{"compound": "NaTlTeCl6", "space_group": "P-31c, #163", "method": "r2SCAN+rVV10", "cell volume per atom [A^3/atom]": 30.6}
{"compound": "K2Ge3Te5", "space_group": "C2/m, #12", "method": "r2SCAN+rVV10", "cell volume per atom [A^3/atom]": 33.2}
{"compound": "Mg2RhIrO6", "space_group": "R3, #146", "method": "r2SCAN", "cell volume per atom [A^3/atom]": 10.3}
{"compound": "Y5RuPd4", "space_group": "P4/mmm, #123", "method": "r2SCAN", "cell volume per atom [A^3/atom]": 21.0}
{"compound": "Ta3V2W3", "space_group": "Immm, #71", "method": "r2SCAN", "cell volume per atom [A^3/atom]": 16.1}
{"compound": "ZrTiTe4", "space_group": "C2/m, #12", "method": "r2SCAN+rVV10", "cell volume per atom [A^3/atom]": 29.1}
{"compound": "La3Te", "space_group": "Pnma, #62", "method": "r2SCAN+rVV10", "cell volume per atom [A^3/atom]": 33.6}
{"compound": "Ta2VSe4S2", "space_group": "R3m, #160", "method": "r2SCAN+rVV10", "cell volume per atom [A^3/atom]": 20.8}
{"compound": "Ba2PdPt4Ga3", "space_group": "P-4m2, #115", "method": "r2SCAN", "cell volume per atom [A^3/atom]": 20.9}
{"compound": "KMn2InBr6", "space_group": "C2/c, #15", "method": "r2SCAN+U+rVV10", "cell volume per atom [A^3/atom]": 32.8}
{"compound": "Ti2PtCu3", "space_group": "Fddd, #70", "method": "r2SCAN", "cell volume per atom [A^3/atom]": 13.8}
{"compound": "Mn2ZnN", "space_group": "R3m, #160", "method": "r2SCAN", "cell volume per atom [A^3/atom]": 12.0}
{"compound": "C6H10S", "space_group": "C2/c", "method": "r2SCAN+rVV10", "cell volume per atom [A^3/atom]": 9.4}
{"compound": "Mg2SeBr2", "space_group": "P-3m1, #164", "method": "r2SCAN+rVV10", "cell volume per atom [A^3/atom]": 24.1}
{"compound": "La3Ag4Zn2", "space_group": "C2/m, #12", "method": "r2SCAN", "cell volume per atom [A^3/atom]": 24.0}
{"compound": "Cs2RbTlI4", "space_group": "P2/m, #10", "method": "r2SCAN+rVV10", "cell volume per atom [A^3/atom]": 50.5}
{"compound": "Tl6UO12", "space_group": "R-3, #148", "method": "r2SCAN", "cell volume per atom [A^3/atom]": 14.2}
{"compound": "Sr2CoCuP2", "space_group": "P-6m2", "method": "r2SCAN", "cell volume per atom [A^3/atom]": 20.8}
{"compound": "Ni3(O2)4", "space_group": "R-3, #148", "method": "r2SCAN+U", "cell volume per atom [A^3/atom]": 9.4}
{"compound": "Sr2FeSbO6", "space_group": "Fm-3m, #225", "method": "r2SCAN+U", "cell volume per atom [A^3/atom]": 12.5}
{"compound": "Zr4Rh3Pd", "space_group": "Pm, #6", "method": "r2SCAN", "cell volume per atom [A^3/atom]": 18.3}
{"compound": "C32H26O6", "space_group": "P-1, #2", "method": "r2SCAN+rVV10", "cell volume per atom [A^3/atom]": 8.9}
{"compound": "C16H13BrN2O2", "space_group": "P-1, #2", "method": "r2SCAN+rVV10", "cell volume per atom [A^3/atom]": 10.0}
{"compound": "TlAc(SeO3)2", "space_group": "R-3", "method": "r2SCAN", "cell volume per atom [A^3/atom]": 19.3}